DFT results

molybdenum disulphide, sulfur-site phosphorus (P_S) in a sheet, substitution level 1/24 by r²SCAN -> unit-cell edge length a 3.196 Å, out-of-plane distance between the outermost atoms 3.095 Å, average distance from the dopant site to its 3 nearest neighbors 2.403 Å, relative change in area per atom 0.799 %
NaLiC2 in Imm2, No. 44, lithium-site magnesium (Mg_Li), substitution level 1/8 by GGA-PBE -> unit-cell edge length a 3.983 Å, lattice constant b 5.076 Å, unit cell dimension c 6.238 Å, average distance from the dopant site to its 2 nearest neighbors 2.225 Å, lattice volume change on a per-atom basis 1.728 %
Ba2AlTaO6 in P4/mmm, Pb substituting for Al, 1 in 4 by GGA-PBE -> unit-cell edge length a 4.057 Å, unit cell dimension c 8.721 Å, average distance from the dopant site to its 6 nearest neighbors 2.339 Å, lattice volume change on a per-atom basis 9.101 %
In2GaPAs2 in P3m1, No. 156 by GGA-PBE -> unit-cell edge length a 4.217 Å, unit cell dimension c 10.38 Å